Calculated properties

PBEsol run on MgRh2S4 (Fd-3m) finished: bulk modulus B0 = 109 GPa